Computed values

Compound  Symmetry  Method  Incompressibility [GPa]
Sc2In2AlN5  Cm  PET-OMat-S+D3(BJ) (machine-learned potential)  196